First-principles data

| formula | system | method | shortest bond from adsorbate C to surface Pt [Å] |
|---|---|---|---|
| Pt(111) with adsorbed C2H4 and no other surface species or termination layer | coverage 0.94 per nm², intact | RPBE | 2.12 |